DFT results

* Ba<sub>4</sub>InO, (001) thin film, approximately 9 Å thick, indexed in the ordered unit cell, with Sr on the outermost Ba sites: r2SCAN density of states within about 0.2 eV of the Fermi level 0.878 states/eV per atom
* Fe<sub>3</sub>CoNi, (11-20) thin film, ~7 Å thick: PBEsol (remark: not the ground state) density of states within about 0.2 eV of the Fermi level 1.055 states/eV per atom, spin polarisation near the Fermi level -60.92 %, largest spin moment on one atom 2.933 μB
* LaAuZn<sub>2</sub>In (I-4m2), (100) face, 8.7 Å slab: TASK (remark: doubtful) density of states within about 0.2 eV of the Fermi level 0.412 states/eV per atom
* HfGe (Fm-3m): optB88-vdW density of states within about 0.2 eV of the Fermi level 0.220 states/eV per atom, mean Fermi velocity 5.375 10⁵ m/s
* anti-CdCl2-type Y<sub>2</sub>C, (11-20) face, 10.7 Å slab: SG4 density of states within about 0.2 eV of the Fermi level 0.879 states/eV per atom
* Rh<sub>2</sub>In<sub>2</sub>Sn, (10-10) thin film, thickness: approx. 8 Å, indexing: ordered cell: HSEsol+SOC density of states within about 0.2 eV of the Fermi level 0.401 states/eV per atom
* Ta<sub>2</sub>MoCo<sub>9</sub> (P-3m1), (0001) face, 6.2 Å slab: r2SCAN density of states within about 0.2 eV of the Fermi level 0.773 states/eV per atom, spin polarisation near the Fermi level -37.53 %, largest spin moment on one atom 1.376 μB
* SrBiAs (Cmcm), (001) surface, 8.7 Å film: HSE12 (remark: doubtful: the cells may differ in a second way, such as a distortion that only some of them made, so their differences needn't come from the stated change) density of states within about 0.2 eV of the Fermi level 0.245 states/eV per atom
* BaZnAl<sub>3</sub> (I-4m2), (100) face, 11.2 Å slab: HSE06 density of states within about 0.2 eV of the Fermi level 0.428 states/eV per atom
* Ti2NbAl3 (P-3m1), (11-20) surface, 4.5 Å film: r2SCAN density of states within about 0.2 eV of the Fermi level 0.971 states/eV per atom
* Ti<sub>2</sub>Fe (I4/mmm), (110) face, 8.3 Å slab: PBEsol density of states within about 0.2 eV of the Fermi level 0.869 states/eV per atom
* SrRhGa (P4/nmm), (101) face, 15.0 Å slab: LDA density of states within about 0.2 eV of the Fermi level 0.601 states/eV per atom
* SrPdAl<sub>3</sub> (I4mm), (100) face, 13.0 Å slab: HSE06 (remark: doubtful) density of states within about 0.2 eV of the Fermi level 0.404 states/eV per atom
* Mg<sub>3</sub>Y<sub>2</sub>Au<sub>4</sub> (P-3m1), (11-20) face, 9.5 Å slab: PBEsol (remark: doubtful) density of states within about 0.2 eV of the Fermi level 0.621 states/eV per atom
* ZrIrP (P-62m), (10-10) face, 22.1 Å slab: MVS density of states within about 0.2 eV of the Fermi level 0.487 states/eV per atom
* RhPdZnGa (F-43m), (110) surface, 8.5 Å film: vdW-DF3-opt1 (remark: doubtful) density of states within about 0.2 eV of the Fermi level 0.398 states/eV per atom
* Ta4W (I4/m): GAM density of states within about 0.2 eV of the Fermi level 1.004 states/eV per atom
* MnNi<sub>3</sub> (I4/mmm), (100) face, 5.2 Å slab: r2SCAN (remark: not the ground state) density of states within about 0.2 eV of the Fermi level 0.791 states/eV per atom, spin polarisation near the Fermi level -58.79 %, largest spin moment on one atom 3.986 μB
* SrPd2Sb (Pnma), (001) surface, 9.5 Å film: r2SCAN+SOC density of states within about 0.2 eV of the Fermi level 0.440 states/eV per atom
* NbRu<sub>3</sub>, (0001) thin film, approx. thickness 9 Å, Pt instead of the outermost Ru: PBEsol (remark: doubtful) density of states within about 0.2 eV of the Fermi level 0.729 states/eV per atom
* GdVO<sub>3</sub> (Pnma), (100) face, 8.4 Å slab: PBEsol (remark: not the ground state) density of states within about 0.2 eV of the Fermi level 0.814 states/eV per atom, spin polarisation near the Fermi level 26.79 %, largest spin moment on one atom 6.890 μB
* RhPt<sub>5</sub> (Cmmm), (100) face, 9.7 Å slab: r2SCAN+SOC density of states within about 0.2 eV of the Fermi level 1.626 states/eV per atom
* Ti4AuAsN2 (P-6m2), (11-20) surface, 7.7 Å film: r2SCAN density of states within about 0.2 eV of the Fermi level 0.508 states/eV per atom
* Co<sub>2</sub>Pd<sub>2</sub>Ni<sub>5</sub>, (100) thin film, thickness: approx. 10 Å, indexing: ordered cell: WC density of states within about 0.2 eV of the Fermi level 1.444 states/eV per atom, spin polarisation near the Fermi level -78.30 %, largest spin moment on one atom 2.093 μB